Within DFT (r2SCAN), the Ti-Ir-Co compound Ti4IrCo (No. 123) is found to have a density of states within about 0.4 eV of the Fermi level of 0.634 states/eV per atom, a spin polarisation near the Fermi level of 3.62 % and a largest spin moment on one atom of 1.113 μB.

B2 cobalt monosilicide was studied in r2SCAN-L, where its density of states within about 0.4 eV of the Fermi level equals 0.588 states/eV per atom, its spin polarisation near the Fermi level equals -57.81 % and its largest spin moment on one atom equals 0.739 μB.